First-principles data

PBEsol+DMFT predicts that a neutral vacancy on the Pt sublattice (V_Pt) in Mn₃PtN [#115] (40-atom host supercell) has a largest lasting moment of a d shell in the paramagnet of 3.294 μB and a largest instantaneous moment of a d shell of 3.522 μB.
PBEsol+DMFT predicts that IrRuO₄ [#14] has a largest lasting moment of a d shell in the paramagnet of 0.438 μB, a largest instantaneous moment of a d shell of 1.601 μB and a mass enhancement of the quasiparticles of 1.264.
PBEsol+DMFT predicts that CrZn4Ir4 [Cm] has a largest lasting moment of a d shell in the paramagnet of 1.976 μB, a largest instantaneous moment of a d shell of 2.740 μB and a mass enhancement of the quasiparticles of 2.281.
PBEsol+DMFT gives orthorhombic perovskite CaVO₃ a largest lasting moment of a d shell in the paramagnet of 0.410 μB and a largest instantaneous moment of a d shell of 1.573 μB.
PBEsol+DMFT predicts that InAuNiSn [#156] has a largest lasting moment of a d shell in the paramagnet of 0.067 μB and a largest instantaneous moment of a d shell of 0.965 μB.
PBEsol+DMFT predicts that MnFeAs [#189] has a largest lasting moment of a d shell in the paramagnet of 3.197 μB and a largest instantaneous moment of a d shell of 3.419 μB.
PBEsol+DMFT predicts that Sb replacing Te (Sb_Te) (5-fold site) in FeCr₂Te₄ [#12] (1/16 substitution) has a largest lasting moment of a d shell in the paramagnet of 3.284 μB and a largest instantaneous moment of a d shell of 3.532 μB.
PBEsol+DMFT gives YMnC2 [P63/mmc] a largest lasting moment of a d shell in the paramagnet of 1.840 μB and a largest instantaneous moment of a d shell of 2.572 μB.
PBEsol+DMFT predicts that a sheet of WMoVSe6 [Cm] (1 layer) has a largest lasting moment of a d shell in the paramagnet of 0.630 μB, a largest instantaneous moment of a d shell of 1.878 μB and a mass enhancement of the quasiparticles of 1.560.
PBEsol+DMFT predicts that a neutral vacancy on the N sublattice (V_N) in nickel nitride [#182] (24-atom host supercell) has a largest lasting moment of a d shell in the paramagnet of 0.271 μB and a largest instantaneous moment of a d shell of 1.080 μB.
PBEsol+DMFT predicts that a neutral vacancy on the O sublattice (V_O) (site 2 of 3) in tavorite-type HFeSO₅ (32-atom host supercell) (remark: not the ground state) has a largest lasting moment of a d shell in the paramagnet of 4.731 μB and a largest instantaneous moment of a d shell of 4.755 μB.
PBEsol+DMFT gives a sheet of MoTe2 [P21/m] (1 layer) a largest lasting moment of a d shell in the paramagnet of 0.013 μB, a largest instantaneous moment of a d shell of 1.752 μB and a mass enhancement of the quasiparticles of 1.078.